Calculated properties

Crystal & Functional & log10 kf(200 °C) in s⁻¹ & log10 kf(300 °C) in s⁻¹ & log10 kf(400 °C) in s⁻¹ & log10 kb (s⁻¹ per site, unit coverages) at 300 °C \\
\hline
CH₃C(O)₂CC(C)O* → CH₃C(O)O* + CC(C)O* on Mo(110) & harmonic transition-state theory on RPBE//rev-vdW-DF2 & 7.7 & 8.7 & 9.4 & 7.3 \\